[r2SCAN+U] delafossite CuCoO2 (R-3m): hole mass (in the ab plane) = 2.6 m_e, hole mass (along c) = 33 m_e
[r2SCAN+rVV10] monoclinic RbAgBaI4 (P2_1/m, #11): nearest neighbours (Ag–I) = 2.77 Å, nearest neighbours (Ba–I) = 3.43 Å, nearest neighbours (Rb–I) = 3.58 Å
[r²SCAN] rhombohedral Ca2BiInO6 (R-3, #148): formation energy = -2.13 eV/atom
[r²SCAN] CaNb2O6 (C2/m): electron mass (along b) = 0.63 m_e, electron mass (at 3° from the normal to the bc plane) = 1.9 m_e, electron mass (at 3° from c) = 6.4 m_e
[r2SCAN+rVV10] triclinic C18H16BrS8 (P-1, #2): nearest neighbours (C–H) = 1.09 Å, nearest neighbours (C–C) = 1.34 Å, nearest neighbours (C–S) = 1.72 Å, nearest neighbours (H–Br) = 2.47 Å
[r²SCAN] orthorhombic NdDyS3 (Pnma, #62): electron mass (along b) = 0.38 m_e, electron mass (along c) = 0.39 m_e, electron mass (along a) = 0.43 m_e
[GW (G₀W₀@r2SCAN)] rhombohedral InGeSe (R-3m, #166): calculated least direct gap = 0.79 eV, quasiparticle weight at valence top = 0.75, quasiparticle weight at conduction bottom = 0.77, calculated band gap with spin-orbit coupling = 0.78 eV, calculated least direct gap with spin-orbit coupling = 0.78 eV
[r2SCAN with spin–orbit coupling] InSe3 (P1): valence spin splitting = 11 meV, valence spin splitting coefficient α = 0.13 eV Å, conduction spin splitting = 34 meV
[r2SCAN+rVV10] tetragonal BaAl2Se4 (I422, #97): mean electron effective mass = 0.53 m_e
[r²SCAN] beta-niobium oxyphosphate (P2_1/c, #14): mean Bader charge (Nb) = 3.01 e, mean Bader charge (P) = 3.93 e, mean Bader charge (O) = -1.39 e
[r²SCAN] monoclinic Sr4Nb2O9 (C2/c, #15): mean Bader basin volume (Sr) = 16.6 Å³, mean Bader basin volume (Nb) = 9.1 Å³, mean Bader basin volume (O) = 14.5 Å³
[r²SCAN] monoclinic La2Zr3Sn4 (P2_1/c, #14): volume = 26.5 Å³/atom